Relaxed structures from a DFT study of interstitial Na at the Lomer edge dislocation in C (Fd-3m)

They can include metastable forms and reference structures, such as a clean host or a free molecule. Learned potentials proposed many of the starting structures, and made any amorphous part.

The defect in the dipole's cell (C560Na, net moment 1 μB), relaxed in r2SCAN:
561
Lattice="12.608 -12.6352 -1.2587 12.6073 12.6352 1.2585 0 0 10.0687" pbc="T T T"
C 12.625 -11.261 0.002
C 13.989 -10.376 0
C 11.49 -10.317 0.005
C 12.91 -7.661 0.001
C 15.439 -7.696 0.001
C 7.975 -7.565 0.002
C 10.439 -7.623 0.002
C 11.685 -6.753 0.001
C 14.182 -6.773 0.001
C 16.735 -6.798 0.003
C 6.721 -6.735 0.001
C 9.222 -6.737 0.001
C 5.481 -4.232 0
C 7.96 -4.231 0
C 10.391 -4.131 0
C 12.851 -4.071 0.001
C 15.383 -4.046 0.004
C 17.966 -4.023 0.021
C 20.62 -3.968 -0.008
C 6.721 -3.433 0
C 4.312 -3.305 0
C 9.129 -3.303 0
C 11.547 -3.189 0
C 14.042 -3.152 0.001
C 16.606 -3.11 0.008
C 19.254 -3.055 0.018
C 22.019 -3.065 -0.004
C 5.924 -0.849 0
C 7.52 -0.848 0
C 1.002 -0.464 0.001
C 3.505 -0.544 0
C 9.943 -0.544 0
C 12.452 -0.471 0
C 14.981 -0.427 0.001
C 23.702 -0.401 0.005
C 17.583 -0.326 0.004
C 21.144 -0.262 0.006
C 12.483 -12.15 1.258
C 14.07 -9.483 1.258
C 11.575 -9.427 1.258
C 12.872 -8.556 1.258
C 15.408 -8.607 1.258
C 10.406 -8.493 1.258
C 6.72 -5.9 1.258
C 9.22 -5.891 1.258
C 11.681 -5.872 1.258
C 14.178 -5.867 1.259
C 16.731 -5.874 1.264
C 19.316 -5.854 1.259
C 5.468 -5.067 1.258
C 7.972 -5.066 1.258
C 10.43 -5 1.258
C 12.897 -4.967 1.259
C 15.425 -4.957 1.261
C 18.001 -4.934 1.266
C 6.721 -2.625 1.258
C 4.379 -2.439 1.258
C 9.064 -2.437 1.258
C 11.458 -2.296 1.258
C 13.963 -2.255 1.259
C 16.557 -2.195 1.26
C 22.088 -2.173 1.258
C 19.282 -2.088 1.252
C 5.637 -1.675 1.258
C 7.806 -1.675 1.258
C 3.321 -1.432 1.258
C 10.124 -1.432 1.258
C 12.594 -1.359 1.258
C 15.124 -1.313 1.259
C 23.543 -1.293 1.259
C 17.758 -1.204 1.26
C 20.926 -1.166 1.25
C 5.172 1.189 1.258
C 8.273 1.19 1.258
C 2.543 1.313 1.259
C 10.906 1.313 1.258
C 13.44 1.362 1.258
C 15.917 1.43 1.259
C 22.771 1.463 1.265
C 18.252 1.662 1.255
C 20.43 1.68 1.257
C 6.721 2.073 1.258
C 3.978 2.183 1.258
C 9.465 2.187 1.258
C 12.067 2.258 1.258
C 14.58 2.298 1.259
C 16.987 2.429 1.257
C 21.69 2.451 1.261
C 19.334 2.62 1.257
C 5.419 4.898 1.259
C 8.011 4.906 1.258
C 10.601 4.953 1.257
C 13.141 4.971 1.258
C 15.616 5.001 1.259
C 18.076 5.065 1.26
C 6.713 5.842 1.258
C 9.292 5.86 1.257
C 11.858 5.869 1.258
C 14.365 5.876 1.259
C 16.828 5.892 1.259
C 15.656 8.503 1.259
C 10.639 8.613 1.257
C 13.191 8.568 1.259
C 14.501 9.447 1.259
C 12 9.496 1.259
C 12.626 -11.261 2.514
C 13.989 -10.377 2.515
C 11.491 -10.316 2.511
C 12.909 -7.662 2.515
C 15.438 -7.697 2.516
C 7.975 -7.565 2.516
C 10.438 -7.623 2.515
C 11.685 -6.753 2.515
C 14.182 -6.774 2.516
C 16.734 -6.8 2.515
C 6.721 -6.735 2.516
C 9.222 -6.737 2.516
C 5.481 -4.232 2.517
C 7.96 -4.23 2.517
C 10.392 -4.131 2.516
C 12.854 -4.071 2.516
C 15.392 -4.042 2.516
C 17.989 -3.991 2.515
C 20.631 -3.963 2.517
C 6.72 -3.433 2.517
C 4.311 -3.305 2.517
C 9.13 -3.303 2.517
C 11.549 -3.189 2.516
C 14.049 -3.151 2.516
C 16.625 -3.101 2.516
C 22.012 -3.076 2.517
C 19.306 -3 2.516
C 5.924 -0.848 2.517
C 7.52 -0.848 2.517
C 0.995 -0.466 2.517
C 3.502 -0.545 2.517
C 9.944 -0.544 2.517
C 12.455 -0.471 2.516
C 14.988 -0.427 2.516
C 23.683 -0.41 2.517
C 17.6 -0.323 2.517
C 21.073 -0.303 2.518
C 5.003 0.311 2.517
C 8.442 0.313 2.517
C 2.401 0.428 2.517
C 11.046 0.428 2.517
C 13.579 0.475 2.516
C 16.096 0.541 2.517
C 22.589 0.57 2.517
C 18.538 0.835 2.517
C 20.145 0.849 2.518
C 6.72 2.997 2.517
C 4.042 3.086 2.517
C 9.399 3.092 2.516
C 11.983 3.153 2.516
C 14.491 3.191 2.517
C 16.92 3.296 2.517
C 21.749 3.314 2.517
C 19.331 3.429 2.517
C 5.406 3.966 2.517
C 8.031 3.973 2.516
C 10.635 4.039 2.516
C 13.182 4.074 2.517
C 15.653 4.128 2.517
C 18.089 4.226 2.517
C 20.571 4.233 2.517
C 16.828 6.74 2.517
C 9.292 6.79 2.516
C 11.859 6.778 2.516
C 14.365 6.76 2.517
C 15.617 7.632 2.517
C 8.007 7.736 2.515
C 10.604 7.698 2.516
C 13.145 7.671 2.517
C 14.592 10.34 2.517
C 12.086 10.39 2.518
C 13.46 11.282 2.517
C 12.491 -12.148 3.772
C 14.071 -9.482 3.774
C 11.577 -9.425 3.771
C 12.873 -8.555 3.773
C 15.409 -8.607 3.774
C 10.41 -8.488 3.771
C 6.72 -5.9 3.775
C 9.22 -5.891 3.774
C 11.681 -5.873 3.774
C 14.177 -5.868 3.772
C 16.73 -5.876 3.766
C 19.315 -5.855 3.773
C 5.468 -5.067 3.775
C 7.972 -5.066 3.775
C 10.429 -5.001 3.774
C 12.897 -4.968 3.774
C 15.424 -4.958 3.771
C 17.998 -4.938 3.763
C 6.721 -2.625 3.775
C 4.379 -2.439 3.775
C 9.064 -2.437 3.775
C 11.458 -2.296 3.775
C 13.962 -2.256 3.774
C 16.555 -2.196 3.771
C 22.089 -2.172 3.777
C 19.278 -2.091 3.782
C 5.637 -1.675 3.775
C 7.806 -1.675 3.775
C 3.321 -1.432 3.775
C 10.124 -1.432 3.775
C 12.594 -1.359 3.774
C 15.123 -1.313 3.773
C 23.544 -1.293 3.775
C 17.757 -1.205 3.772
C 20.929 -1.164 3.788
C 5.172 1.189 3.775
C 8.273 1.19 3.775
C 2.543 1.313 3.775
C 10.906 1.313 3.775
C 13.44 1.362 3.775
C 15.917 1.43 3.775
C 22.774 1.465 3.767
C 18.252 1.66 3.78
C 20.43 1.68 3.778
C 6.722 2.073 3.775
C 3.978 2.183 3.775
C 9.465 2.187 3.775
C 12.067 2.258 3.775
C 14.58 2.298 3.775
C 16.987 2.428 3.777
C 21.691 2.451 3.773
C 19.335 2.619 3.778
C 5.42 4.898 3.775
C 8.012 4.906 3.775
C 10.601 4.952 3.775
C 13.141 4.971 3.775
C 15.616 5.001 3.775
C 18.076 5.065 3.774
C 6.715 5.843 3.775
C 9.293 5.86 3.775
C 11.859 5.869 3.775
C 14.365 5.876 3.775
C 16.828 5.892 3.775
C 15.654 8.503 3.775
C 10.639 8.61 3.776
C 13.188 8.568 3.775
C 14.498 9.447 3.775
C 11.994 9.494 3.775
C 12.632 -11.258 5.031
C 13.991 -10.376 5.032
C 11.498 -10.31 5.028
C 12.909 -7.662 5.032
C 15.438 -7.696 5.031
C 7.976 -7.564 5.033
C 10.44 -7.622 5.032
C 11.685 -6.753 5.032
C 14.182 -6.774 5.032
C 16.735 -6.799 5.029
C 6.721 -6.734 5.033
C 9.223 -6.736 5.033
C 5.481 -4.232 5.034
C 7.96 -4.231 5.034
C 10.391 -4.131 5.033
C 12.85 -4.072 5.032
C 15.381 -4.048 5.027
C 17.962 -4.03 5.004
C 20.617 -3.966 5.041
C 6.721 -3.433 5.034
C 4.312 -3.305 5.034
C 9.129 -3.304 5.033
C 11.546 -3.19 5.033
C 14.04 -3.153 5.031
C 16.601 -3.113 5.022
C 19.24 -3.061 5.011
C 22.02 -3.061 5.039
C 5.924 -0.849 5.034
C 7.52 -0.848 5.034
C 1.003 -0.464 5.032
C 3.506 -0.544 5.033
C 9.943 -0.544 5.033
C 12.452 -0.472 5.033
C 14.98 -0.427 5.032
C 23.704 -0.399 5.028
C 17.581 -0.33 5.029
C 21.156 -0.256 5.031
C 5.004 0.311 5.033
C 8.442 0.312 5.034
C 2.404 0.429 5.033
C 11.045 0.428 5.033
C 13.577 0.474 5.032
C 16.092 0.54 5.031
C 22.616 0.595 5.012
C 18.541 0.824 5.045
C 20.169 0.856 5.043
C 6.72 2.997 5.033
C 4.042 3.086 5.033
C 9.399 3.092 5.034
C 11.983 3.153 5.034
C 14.49 3.191 5.033
C 16.917 3.301 5.032
C 21.756 3.322 5.028
C 19.332 3.436 5.032
C 5.406 3.966 5.033
C 8.031 3.973 5.034
C 10.635 4.039 5.034
C 13.182 4.074 5.034
C 15.651 4.131 5.033
C 18.089 4.23 5.032
C 20.574 4.237 5.032
C 16.828 6.74 5.033
C 9.292 6.79 5.034
C 11.859 6.778 5.034
C 14.365 6.76 5.033
C 15.617 7.632 5.033
C 8.006 7.737 5.036
C 10.604 7.698 5.035
C 13.145 7.671 5.034
C 14.592 10.34 5.033
C 12.087 10.39 5.033
C 13.461 11.282 5.033
C 19.029 -2.282 6.238
C 12.503 -12.146 6.293
C 14.072 -9.481 6.292
C 11.578 -9.424 6.293
C 12.874 -8.555 6.292
C 15.41 -8.605 6.292
C 10.411 -8.486 6.293
C 6.72 -5.9 6.293
C 9.22 -5.891 6.292
C 11.68 -5.873 6.292
C 14.176 -5.868 6.291
C 16.727 -5.878 6.287
C 19.311 -5.858 6.291
C 5.468 -5.067 6.293
C 7.972 -5.066 6.292
C 10.429 -5.001 6.292
C 12.895 -4.968 6.291
C 15.421 -4.959 6.289
C 17.989 -4.947 6.282
C 6.722 -2.625 6.292
C 4.382 -2.439 6.292
C 9.063 -2.438 6.292
C 11.453 -2.297 6.292
C 13.944 -2.257 6.291
C 16.492 -2.204 6.284
C 22.166 -2.137 6.29
C 5.639 -1.676 6.292
C 7.806 -1.675 6.292
C 3.326 -1.432 6.292
C 10.122 -1.432 6.292
C 12.586 -1.361 6.291
C 15.098 -1.319 6.289
C 17.667 -1.252 6.265
C 23.594 -1.29 6.291
C 21.191 -1.034 6.282
C 5.173 1.189 6.292
C 8.273 1.19 6.292
C 2.546 1.314 6.292
C 10.905 1.313 6.292
C 13.439 1.362 6.292
C 15.915 1.433 6.289
C 22.792 1.482 6.281
C 18.249 1.677 6.29
C 20.447 1.712 6.287
C 6.721 2.073 6.292
C 3.978 2.183 6.292
C 9.465 2.187 6.292
C 12.067 2.257 6.292
C 14.578 2.298 6.291
C 16.982 2.438 6.289
C 21.707 2.471 6.285
C 19.337 2.634 6.291
C 5.419 4.897 6.291
C 8.011 4.906 6.292
C 10.601 4.953 6.293
C 13.141 4.971 6.293
C 15.615 5.002 6.292
C 18.076 5.066 6.292
C 6.712 5.842 6.291
C 9.292 5.86 6.293
C 11.858 5.87 6.293
C 14.364 5.877 6.292
C 16.828 5.893 6.292
C 15.656 8.502 6.292
C 10.639 8.614 6.294
C 13.191 8.568 6.291
C 14.501 9.447 6.292
C 12.002 9.496 6.292
C 20.604 -3.965 7.548
C 19.191 -3.096 7.546
C 22.023 -3.047 7.549
Na 19.469 -0.903 7.512
C 12.119 10.396 7.55
C 12.633 -11.257 7.554
C 13.992 -10.375 7.552
C 11.499 -10.309 7.558
C 12.909 -7.661 7.552
C 15.439 -7.695 7.551
C 7.976 -7.564 7.553
C 10.44 -7.622 7.553
C 11.685 -6.753 7.552
C 14.182 -6.773 7.551
C 16.735 -6.798 7.551
C 6.721 -6.734 7.552
C 9.223 -6.736 7.552
C 5.481 -4.232 7.551
C 7.959 -4.231 7.551
C 10.39 -4.132 7.551
C 12.847 -4.072 7.551
C 15.373 -4.048 7.551
C 17.942 -4.041 7.553
C 6.721 -3.434 7.551
C 4.313 -3.305 7.551
C 9.128 -3.304 7.551
C 11.544 -3.19 7.551
C 14.034 -3.153 7.551
C 16.586 -3.113 7.551
C 5.925 -0.849 7.551
C 7.521 -0.848 7.551
C 1.013 -0.462 7.551
C 3.509 -0.543 7.551
C 9.941 -0.544 7.551
C 12.448 -0.472 7.551
C 14.967 -0.429 7.551
C 23.737 -0.392 7.552
C 17.506 -0.305 7.551
C 21.309 -0.175 7.55
C 5.005 0.311 7.551
C 8.442 0.312 7.551
C 2.408 0.429 7.551
C 11.044 0.427 7.551
C 13.574 0.474 7.551
C 16.077 0.542 7.551
C 22.661 0.618 7.555
C 18.477 0.887 7.552
C 20.264 0.942 7.553
C 6.72 2.997 7.551
C 4.043 3.087 7.551
C 9.398 3.092 7.551
C 11.983 3.153 7.551
C 14.49 3.191 7.551
C 16.917 3.303 7.551
C 21.759 3.326 7.551
C 19.333 3.441 7.551
C 5.405 3.966 7.55
C 8.03 3.973 7.551
C 10.635 4.039 7.551
C 13.182 4.074 7.551
C 15.651 4.132 7.551
C 18.089 4.232 7.551
C 20.575 4.239 7.551
C 16.828 6.74 7.551
C 9.29 6.791 7.552
C 11.859 6.779 7.552
C 14.365 6.76 7.551
C 15.617 7.632 7.551
C 8 7.736 7.551
C 10.602 7.701 7.552
C 13.145 7.671 7.551
C 14.602 10.341 7.55
C 13.477 11.283 7.55
C 12.491 -12.148 8.813
C 14.072 -9.481 8.811
C 11.577 -9.425 8.815
C 12.874 -8.555 8.812
C 15.41 -8.605 8.81
C 10.41 -8.488 8.814
C 6.72 -5.9 8.811
C 9.219 -5.891 8.811
C 11.68 -5.873 8.811
C 14.176 -5.868 8.811
C 16.727 -5.878 8.815
C 19.311 -5.858 8.81
C 5.468 -5.067 8.81
C 7.972 -5.066 8.81
C 10.429 -5.001 8.81
C 12.895 -4.968 8.811
C 15.421 -4.958 8.812
C 17.989 -4.947 8.818
C 6.722 -2.625 8.81
C 4.382 -2.439 8.81
C 9.063 -2.438 8.81
C 11.453 -2.296 8.81
C 13.947 -2.256 8.811
C 16.502 -2.203 8.816
C 22.154 -2.145 8.813
C 5.639 -1.676 8.81
C 7.806 -1.675 8.81
C 3.326 -1.432 8.81
C 10.122 -1.432 8.81
C 12.587 -1.36 8.81
C 15.102 -1.317 8.812
C 23.589 -1.287 8.812
C 17.676 -1.238 8.833
C 21.164 -1.048 8.823
C 5.173 1.189 8.81
C 8.273 1.19 8.81
C 2.546 1.314 8.81
C 10.905 1.313 8.81
C 13.439 1.362 8.81
C 15.914 1.433 8.813
C 22.793 1.483 8.822
C 18.249 1.677 8.813
C 20.447 1.712 8.817
C 6.721 2.073 8.809
C 3.978 2.183 8.81
C 9.465 2.187 8.809
C 12.067 2.258 8.81
C 14.578 2.299 8.81
C 16.982 2.438 8.814
C 21.707 2.471 8.819
C 19.337 2.634 8.812
C 5.419 4.897 8.809
C 8.011 4.906 8.809
C 10.601 4.953 8.809
C 13.141 4.971 8.81
C 15.615 5.002 8.81
C 18.075 5.067 8.811
C 6.71 5.841 8.809
C 9.292 5.86 8.809
C 11.858 5.87 8.809
C 14.364 5.877 8.81
C 16.828 5.893 8.81
C 15.657 8.502 8.81
C 10.638 8.618 8.81
C 13.193 8.568 8.81
C 14.504 9.447 8.81
C 12.007 9.5 8.81
C 19.078 -2.259 8.855
C 5.004 0.311 10.068
C 8.442 0.313 10.068
C 2.404 0.429 10.069
C 11.046 0.428 10.068
C 13.577 0.475 10.069
C 16.092 0.542 10.071
C 22.614 0.593 10.087
C 18.54 0.827 10.059
C 20.166 0.857 10.061
C 6.72 2.998 10.068
C 4.042 3.087 10.069
C 9.398 3.092 10.068
C 11.983 3.153 10.068
C 14.49 3.192 10.069
C 16.917 3.302 10.071
C 21.756 3.323 10.075
C 19.332 3.436 10.071
C 5.405 3.966 10.068
C 8.03 3.973 10.068
C 10.635 4.039 10.068
C 13.182 4.074 10.068
C 15.651 4.131 10.07
C 18.089 4.231 10.07
C 20.574 4.237 10.071
C 16.828 6.74 10.069
C 9.29 6.791 10.066
C 11.859 6.779 10.068
C 14.366 6.76 10.069
C 15.617 7.632 10.069
C 8 7.736 10.065
C 10.602 7.701 10.067
C 13.145 7.671 10.068
C 14.601 10.341 10.069
C 12.113 10.395 10.07
C 13.475 11.283 10.069
